DFT results

formula  symmetry  theory  remark  ΔEf [eV/atom]
Ir2PtPd2Ni3Si4  Pm, #6  DFT (r2SCAN)  doubtful: it includes the strain energy of another functional's geometry  -0.6